Simulation summary

## Ru self-diffusion in bulk Ru
DFT (PBEsol) results
remark: the same calculation in r2SCAN missed its lab check
migration barrier of the Ru vacancy: 2.45 eV
migration barrier of the Ru self-interstitial: 0.19 eV

## Ru self-diffusion along the coincidence interface of Ru(0001) with two sheets of graphene, matched at 13:16 surface cells, rotated by 13.9°, graphene strained by -1% and -1%
RPBE+D4 results
remark: the same calculation in r2SCAN missed its lab check; an idealized interface; its dispersion energy is unsure; not relaxed in its magnetic state
Em^vac along [2-1-10] for Ru: 1.90 eV
Em^vac along [01-10] for Ru: 1.90 eV